Computed values

Calculations on monoclinic TaMo₂O₈ (tantalum molybdenum oxide) in Cm with r2SCAN+U yield a percent change in lattice parameter a per 1% change in volume of 0.08, an axial strain εb (%) at a volume strain of 1% of -0.01 and a relative change in cell parameter c (%) for a relative volume change of 1% of 0.98. With r2SCAN+rVV10, we obtain for monoclinic TeSe₂ in C2 a percent change in lattice parameter a per 1% change in volume of 0.61, an axial strain εb (%) at a volume strain of 1% of 0.49 and a relative change in cell parameter c (%) for a relative volume change of 1% of -0.10.